First-principles data

Calculations on Sr3Pd4Si2 (C2/m) with r²SCAN yield a shear modulus G of 22.1 GPa, a Young's modulus of 59.9 GPa, a transverse contraction ratio of 0.35, a density ρ of 6.13 g/cm^3, a bulk modulus (K) of 67.2 GPa and a universal anisotropy index A^U of 0.89.
Calculations on Zr10GeSb6 (P-31m) with r²SCAN yield a 400–700 nm absorption cross section per volume of a sphere in water in the small-particle limit of 16 μm²/μm³ and a 700–1350 nm absorption cross section per volume of a sphere in water in the small-particle limit of 5.0 μm²/μm³.
With r²SCAN, we obtain for Y2Pd3Ag2 (C2/m) a reflectance at 450 nm of 43 %, a reflectance at 550 nm of 51 %, a reflectance at 633 nm of 55 % and a reflectance at 650 nm of 55 %.
With r²SCAN, we obtain for Y2Mg6Zr (P6/mmm) a C11 of 103 GPa, a C12 of 21.7 GPa, a C13 of 22.3 GPa, a C33 of 74.6 GPa and a C44 of 20.2 GPa.
With r2SCAN+rVV10, we obtain for SrCaZnBi2 (Cmc21) a ratio of bulk to shear moduli (K/G) of 1.54, a longitudinal acoustic velocity of 3.27 km s⁻¹, a v_t of 1.93 km s⁻¹, an average sound velocity of 2.14 km s⁻¹, a Debye temperature (Θ_D) of 203 K and a minimum phonon thermal conductivity of 0.40 W/(m·K).
With r²SCAN, we obtain for Zr4NiAu (P4/mcc) a N(E_F) with SOC of 0.93 per eV per atom.
Calculations on La3Rh4P4 (Immm) with r²SCAN yield a mean atoms-in-molecules (AIM) charge on La of 1.59 e, a mean atoms-in-molecules (AIM) charge on Rh of -0.50 e and a mean atoms-in-molecules (AIM) charge on P of -0.69 e.
Calculations on TiPd6Cu5 (Cmmm) with r²SCAN yield a real dielectric function ε_1(633 nm) of -7.8 and an ε_2 at 633 nm of 32.
Calculations on NiIr (R-3m) with r²SCAN yield a N(E_F) with SOC of 1.15 per eV per atom and an E_coh (SOC) of 5.42 eV per atom.
Calculations on Fe2Co3Ni4 (C2/m) with r²SCAN yield a saturation magnetisation μ_0M_s of 1.66 T and a spin polarization at the Fermi level of -55 %.
With r²SCAN, we obtain for Y3NS3 (P2_1/c) an atomic volume of 22.3 Å³/atom.
With r2SCAN+U, we obtain for Ba10NiTi8NbO30 (I4/mmm) an atomic volume of 13.0 Å³/atom.
Calculations on Cu2MnZrS4 (I-42m) with r²SCAN yield a C11 of 88.5 GPa, a C12 of 68.7 GPa, a C13 of 64.2 GPa, a C33 of 91.5 GPa, a C44 of 18.3 GPa and a C66 of 28.8 GPa.
With HSE, we obtain for anorthite (CaAl2Si2O8) (P-1) a calculated electronic band gap of 6.72 eV.
With r2SCAN+rVV10 shifted to the HSE06 gap, we obtain for Na2Pb3US6 (C2/m) a long-wavelength limit of the optical refractive index n_∞ of 2.53, a high-frequency dielectric constant of 6.42, an index of refraction at 589 nm of 2.68, a static electronic birefringence of 0.117, a refractive-index anisotropy at 589 nm of 0.146 and a direct absorption edge (α = 1 μm⁻¹) of 2.61 eV.
Calculations on K3LaTb2Se6 (C2/m) with r2SCAN+rVV10 yield a m*_DOS (electrons) of 1.4 m₀, a N_c at 300 K of 4.1e+19 cm^-3, a ΔE to next CB of 0.33 eV, an effective mass of holes of 0.82 m₀, a hole DOS effective mass of 1.5 m₀ and an effective valence band density of states (300 K) of 4.5e+19 cm^-3.